formula, case, functional, remark, areal density of contacts from the film's Pb to the electrode's Ag [per nm²], shortest length of contacts from the film's Pb to the electrode's Ag [Å], mean length of contacts from the film's Pb to the electrode's Ag [Å]
tetragonal (P4mm) PbZr₀.₅Ti₀.₅O₃(001) sandwiched between short-circuited Ag(001) electrodes, "17 cation planes thick, ending in PbO, ordered alloy, fcc Ag strained to fit the film, single domain, at the interface that the polarization points toward", r2SCAN+rVV10, not checked against measurements; an interface reacted, 25.2, 3.13, 3.13